Simulation summary

crystal; symmetry; case; theory; result
C32H32N2; P-1, triclinic; -; r2SCAN+rVV10; "rate of change of the band gap with pressure -69.0 meV/GPa; theoretical change in band gap per unit volumetric strain 0.92 eV; theoretical rate of change of the minimum vertical gap with the natural logarithm of volume 0.83 eV; K 13.4 GPa"
Ag6Te2Se; C2/m, monoclinic; -; DFT-r2SCAN; "R(450 nm) 32 %; R(550 nm) 33 %; R(633 nm) 34 %; R(650 nm) 34 %"
In6Y11Ge4; I4/mmm, tetragonal; -; DFT-r2SCAN; average volume per atom 25.7 Å3/atom
post-perovskite SnCaO3; -; -; DFT-r2SCAN; "density of states effective mass for electrons 0.35 m_e; conduction-band effective DOS at 300 K 5.3e+18 cm⁻³; energy separation between the two lowest conduction bands 2.12 eV; hole mass 3.4 m_e; valence band DOS mass 8.5 m_e; VB effective density of states at 300 K 6.2e+20 cm⁻³"
Rh4Sc3Ca; R-3m, rhombohedral; -; DFT-r2SCAN; "mean Bader charge on calcium atoms 1.24 e; mean Bader charge on scandium atoms 1.56 e; mean Bader charge on rhodium atoms -1.48 e"
ULiKSe3; P21/m, monoclinic; -; r2SCAN+rVV10; electronic DOS at the Fermi energy 0.43 per eV per atom
ZrAg2TeO6; R-3, rhombohedral; -; DFT-r2SCAN; "ratio of bulk modulus to shear modulus 2.39; speed of sound (longitudinal) 6.21 km s⁻¹; transverse acoustic velocity 3.22 km s⁻¹; average acoustic velocity 3.60 km s⁻¹; Debye temperature θ_D 465 K; lower limit of lattice thermal conductivity 1.3 W/m-K"
Cs2NbSCl5; I4mm; -; r2SCAN+rVV10; electron band mass 2.50 m_e
AlIrRhHf; F-43m, cubic; -; DFT-r2SCAN; "mean atoms-in-molecules (AIM) basin volume for Hf 11.7 Å^3; mean atoms-in-molecules (AIM) basin volume for Rh 19.5 Å^3; mean atoms-in-molecules (AIM) basin volume for Ir 24.4 Å^3; mean atoms-in-molecules (AIM) basin volume for Al 6.5 Å^3"
SnPd5La2; I4mm, tetragonal; -; DFT-r2SCAN; "R(450 nm) 43 %; R(550 nm) 49 %; R(633 nm) 52 %; R(650 nm) 54 %"
MnGd3B7; Cmcm, orthorhombic; -; DFT-r2SCAN; compression modulus 154 GPa
RhAuTe2; R-3m, rhombohedral; -; r2SCAN+rVV10; N(E_F) with SOC 0.19 per eV per atom
Sn2Al3ZnY3; P-62m, hexagonal; 119Sn nuclear gamma resonance (NGR) spectrum; DFT-r2SCAN; "Sn isomer shift relative to CaSnO3 or SnO2 1.78 mm/s; electric quadrupole splitting at the tin nucleus 1.13 mm/s; zz component of the Sn electric-field-gradient tensor in its principal axis system -13.6 ×10²¹ V/m²; tin electric field gradient (EFG) asymmetry parameter 0.00"
BaLa2TeO8; P-1, triclinic; -; r2SCAN shifted to the HSE06 gap; "refractive index at 589 nm in a direction 31° from the a axis 1.77; 589 nm refractive index for polarization 15° off the c-axis 1.80; n(589 nm) at 42° from the b axis 1.83"
Cu3SrGe2; C2/m, monoclinic; -; DFT-r2SCAN; "copper 3d occupation number per atom 9.7; centroid of the occupied Cu 3d PDOS (E_F = 0) -3.26 eV; germanium 4s occupation number per atom 1.6; centroid of the occupied Ge 4s PDOS (E_F = 0) -8.73 eV; germanium 4p occupation number per atom 3.6; centroid of the occupied Ge 4p PDOS (E_F = 0) -2.92 eV"
Ag2MnTeO6; R3; -; r2SCAN+U shifted to the HSE06 gap; "theoretical onset energy in excess of the band gap E_g 0.22 eV; E_onset (direct absorption, α = 10/μm) 2.76 eV; optical absorption coefficient for vertical transitions at a wavelength of 589 nm 0.00 per μm; η_max of an ideal 0.5 μm thick solar cell (direct transitions only) 8.1 %"